Computed values

Experimentally, unstrained SnO2 (rutile, P42/mnm) has a highest zone-centre phonon of 776 cm⁻¹ (single crystal, B2g, Raman). CAM-B3LYP predicts that SnO2 (Pbca) (+1.5% biaxial strain in the (001) plane, other dimensions held) (remark: doubtful: this method may have relaxed the cell to another structure than the given one; without LO-TO splitting) has an ω_max(Γ) of 728 cm-1. DFT-r2SCAN predicts that trigonal Ti3C2N (P-3m1) has a lowest zone-center optical phonon frequency (negative if imaginary) of 182.3 cm-1. PET-OMat-S (machine-learned potential) predicts that triclinic MoWV8 (P-1) has a S-wave velocity of the polycrystalline material of 1.830 km s⁻¹ and a Debye characteristic temperature from elastic data of 257.4 K. DFT-PBEsol gives orthorhombic In2Al2As3Sb (Amm2) a cell volume per atom of 26.9 Å³ per atom. RS-DDH gives monoclinic SiSSe (C2/m) (under 2 GPa) a calculated bandgap of 3.43 eV. PET-OMat-S+D3(BJ) (machine-learned potential) gives rhombohedral MgCdZn3Se5 (R3m) a cell volume per atom of 24.4 Å³ per atom. PBEsol+D3(BJ) predicts that monoclinic Au2GeS3 (Cc) (remark: doubtful: it includes the strain energy of another functional's geometry) has an enthalpy of formation of -0.10 eV per atom. PET-OMat-S (machine-learned potential) predicts that monoclinic Hg3TeS2 (C2) has an isotropic shear modulus μ (Hill approximation) of 5.82 GPa, a VRH-averaged elastic modulus E of 13.82 GPa, a Poisson's ratio (Voigt–Reuss–Hill average) of 0.187, a polycrystalline longitudinal sound velocity of 1.462 km s⁻¹, a S-wave velocity of the polycrystalline material of 0.907 km s⁻¹ and a Debye characteristic temperature from elastic data of 94.73 K. PET-MAD-S 1.6 (machine-learned potential) predicts that hexagonal KGaSi (P63/mmc) has an enthalpy of formation of -0.21 eV per atom. DFT-HSE06 predicts that tetragonal MnCo2Ga3 (P4/mmm) (remark: doubtful: the cell isn't fully relaxed) has a cell volume per atom of 12.9 Å³ per atom. MS2 gives γ-molybdenum monocarbide (P-6m2) (under biaxial strain of +2% in the (10-10) plane) a cell volume per atom of 10.6 Å³ per atom. DD-RSH-CAM predicts that orthorhombic AgCNS (Pnnm) (under biaxial strain of -1.5% in the (001) plane) has a calculated lowest direct bandgap of 4.984 eV. DFT-HSE06 gives trigonal GaAl3AsBi3 (P3m1) a lowest zone-center optical phonon frequency (negative if imaginary) of 31.33 cm-1. MACE-MPA-0 (machine-learned potential) gives monoclinic Y6CrIn2N3 (C2/m) an isotropic shear modulus μ (Hill approximation) of 42.59 GPa, a VRH-averaged elastic modulus E of 107.9 GPa, a highest Γ-point phonon frequency of the simulation cell of 389.3 cm-1, a mixing energy relative to Y2InN and Y2CrN in the R-3m structure of -43.73 meV per atom, a Poisson's ratio (Voigt–Reuss–Hill average) of 0.267 and a polycrystalline longitudinal sound velocity of 4.841 km s⁻¹. DFT-HSE06 gives tetragonal Ca4Ir2InGaN2 (I4/mmm) a cell volume per atom of 19.5 Å³ per atom. MACE-MPA-0 (machine-learned potential) gives Ag2TiSe3 (Imm2) a bulk modulus B0 of 38 GPa.